Calculated properties

## Sc2MoGa5 in I4mm, neutral Mo vacancy, 32-atom cell
r²SCAN results
mean outward shift of the defect site's first shell of neighbours: 0.001 Å
largest shift of a host atom: 0.368 Å

## zinc nitride (Zn3N2) in No. 206, substitutional arsenic impurity at the nitrogen site (site 2 of 2), 1 in 16
PET-OMat-S (machine-learned potential) results
substitution energy: 0.80 eV